Computed values

Formula	Symmetry	Method	Electron effective mass m* [m₀]
Ga5P2As3	Imm2	mBEEF	0.08
Mg₄Zr₃TiO₁₂	P1̄, no. 2	optPBE-vdW	1.29